First-principles data

PET-OMAD-S (machine-learned potential) gives a (001) slab of HfTi4C2N3 (C2/m, no. 12) (film 19.3 angstroms in thickness) a surface energy of 2.76 J/m².

DFT-HSE06 predicts that a (110) slab of Mo2RhNi (Pmmm, no. 47) (film 11.0 angstroms in thickness) (remark: doubtful: it includes the strain energy of another functional's geometry) has a surface energy of 2.69 J/m².

BEEF-vdW predicts that the (010) surface of Ru2Si (Pnma) (6.0 Å film) (remark: doubtful: it includes the strain energy of another functional's geometry) has a surface energy of 2.27 J/m².

BEEF-vdW predicts that a (10-10) slab of Au2In6Sn (P-3m1, no. 164) (film 16.1 angstroms in thickness) (remark: doubtful: it includes the strain energy of another functional's geometry) has a surface energy of 0.43 J/m².

DFT-r2SCAN predicts that a (001) slab of ScNiGa2 (Cmcm, no. 63) (film 6.4 angstroms in thickness) has a surface energy of 1.83 J/m².

DFT-PBEsol gives a (11-20) slab of HgZnO2 (R-3m, no. 166) (film 6.4 angstroms in thickness) a surface energy of 0.42 J/m².

r²SCAN+D3(BJ)+SOC predicts that a (111) slab of L12 Pt3In (film 11.5 angstroms in thickness) has a surface energy of 1.91 J/m².

DFT (LDA) predicts that a (11-20) slab of Al2B2P3Sb (R3m, no. 160) (film 9.1 angstroms in thickness) (remark: doubtful: it includes the strain energy of another functional's geometry) has a surface energy of 1.01 J/m².

DFT-HSE06 predicts that a (11-20) slab of Y4PtZn2Al (R-3m, no. 166) (film 5.0 angstroms in thickness) (remark: doubtful: it includes the strain energy of another functional's geometry) has a surface energy of 1.09 J/m².

PBEsol+SOC predicts that the (100) surface of CoPtNi2 (I-4m2) (3.6 Å film) (remark: doubtful: it includes the strain energy of another functional's geometry) has a surface energy of 2.53 J/m².

DFT-PBEsol gives the (100) surface of In6GaBi2 (C2/m) (9.2 Å film) a surface energy of 0.39 J/m².

r²SCAN-L predicts that the (100) surface of CaRuGa2 (Pnma) (11.0 Å film) (remark: doubtful: it includes the strain energy of another functional's geometry) has a surface energy of 1.26 J/m².

DFT-r2SCAN gives a (11-20) slab of CuFeSb (R3m, no. 160) (film 4.1 angstroms in thickness) a surface energy of 0.99 J/m².

r²SCAN+rVV10 predicts that a (110) slab of Ti2Ag5 (I4/mmm, no. 139) (film 6.1 angstroms in thickness) (remark: doubtful: it includes the strain energy of another functional's geometry) has a surface energy of 1.70 J/m².

EAM (force field) gives a (001) slab of TiNi2Cu (Pmmn, no. 59) (film 8.7 angstroms in thickness) a surface energy of 1.73 J/m².

DFT-PBEsol predicts that the (11-20) surface of K4BeP2 (R-3m) (11.0 Å film) has a surface energy of 0.33 J/m².